Calculated properties

amorphous In-Ga-Zn oxide (In:Ga:Zn = 1:2:1), O atom (bonded to 1 In and 2 Ga; 2.84 Å from the defect) at interstitial H (charge -1; as H on metal; nearest metals Ga at 1.6 Å, Zn at 2.2 Å, Zn at 2.6 Å, Ga at 3.1 Å and Ga at 3.2 Å)
functional: r2SCAN
remark: not checked against measurements; a learned potential made the glass; usually not the lowest form at this charge; includes a lasting rearrangement of the glass; without the cell's charged background, about 0.2 eV higher per unit of positive charge; with the core hole its sign may differ
initial-state O 1s binding energy relative to the average for oxygen in the defect-free film: 0.05 eV
initial-state O 1s core-level binding energy shift relative to the same atom in the defect-free structure: 0.27 eV

baddeleyite-type hafnium dioxide, pair made of substitutional C on the O site and substitutional Ti on the Hf site (C_O–Ti_Hf), charge -2, on the O site with 4 Hf at 2.14 to 2.25 Å, atom: C with 1 Ti at 1.91 Å and 3 Hf at 2.17 to 2.21 Å, part of the defect
functional: r2SCAN ΔSCF
remark: such values missed their lab check
ΔE_B(C 1s) relative to C_i (q = +4): -11.89 eV
initial-state C 1s binding-energy shift with respect to the C interstitial with charge +4: -10.33 eV
core-hole screening contribution to the C 1s binding-energy shift with respect to the carbon interstitial with charge +4: -1.56 eV

amorphous multicomponent oxide with In, Ga and Zn cations in a mole ratio of 3:1:1, In atom (bonded to 6 O; 4.00 Å from the defect) at an O vacancy holding one H (charge -1; as H on metal; the missing O was bonded to 2 In, 1 Ga and 1 Zn; nearest metals Zn at 2.0 Å, Ga at 2.1 Å, In at 2.3 Å, In at 2.5 Å and In at 3.2 Å)
functional: LAK on r2SCAN geometries
remark: such values missed their lab check, which had only other elements; a learned potential made the glass; it may ionize in a larger cell; metals trap two of the electrons, and in HSE06 such forms are almost never as stable as charge +1; the sign means little, as η is near 1
¹¹⁵In quadrupole coupling C_Q (eQV_zz/h): -275 MHz

zinc-blende GaAs [F-43m], interstitial C, net spin 1 μB at charge +1 and 2 μB at charge 0, in a metastable form at charge +1
functional: HISS
remark: the spin is unsure; such values missed their lab check
full width at half maximum of the emission band at 0 K for electron capture at charge +1: 0.16 eV

rhombohedral lanthanum aluminum oxide [R-3c], pair made of substitutional N on the O site and substitutional Si on the Al site (N_O–Si_Al), charge +1, C1 symmetry, atom: the defect's N, with 1 Si, 1 Al and 3 La as neighbours
functional: r2SCAN
maximum eigenvalue of the atom's 3×3 on-site Hessian block (all other atoms frozen): 21.9 eV/Å²
on-site force constant along the intermediate principal axis (all other atoms fixed): 11.6 eV/Å²
on-site force constant along the softest direction (all other atoms fixed): 7.99 eV/Å²

amorphous InGaZnO4 (cooled at 3 K/ps), O atom (of a hydroxyl; neighbours Zn at 2.02 Å (which has 4 O), In at 2.15 Å (6 O), In at 2.46 Å (6 O); H at 0.969 Å; 0.97 Å from the defect) at interstitial H (charge +1; as a hydroxyl; nearest metals Zn at 2.4 Å, In at 2.6 Å, In at 2.7 Å, In at 2.8 Å and In at 2.8 Å)
functional: r2SCAN with half a core hole
remark: such values missed their lab check; a learned potential made the glass
oxygen K-edge absorption threshold shift ΔE relative to the same atom in the absence of the defect: 2.14 eV
defect-induced shift of the same atom's O K-edge absorption centroid: 1.67 eV

the reaction NiCl2* → NiCl* + Cl* on Si-terminated NiSi2(111) precovered with 15.6 Ni per nm², 1.15 nm² cell
functional: RPBE//rev-vdW-DF2
forward barrier E_a,fwd, referenced to the adsorbed reactant: 0.48 eV
activation energy of the reverse reaction from the separately adsorbed products: 0.17 eV
E_a,app (from the gas-phase reactant): -2.05 eV

α-cristobalite SiO2(101) slab bearing 4.9 single silanols (≡Si-OH) per square nanometer of surface, band of the bend of OH bonded to Al (the higher in wavenumber of 2 such; one mode per cell) at the reacting site before the step Al-O-H* + Hf(NMe2)4 → Al-O-Hf(NMe2)3* + HNMe2 (earlier: AlMe3 monomer binds at O-H and loses Me as CH4, then H2O replaces the grafted group's Me with OH, releasing CH4 (twice)), in-plane cell area of 1.6 nm²
functional: rev-vdW-DF2
remark: not checked against measurements; less sure, as it couples to atoms that were held
infrared intensity per cell for polarization perpendicular to the surface: 1.1 km/mol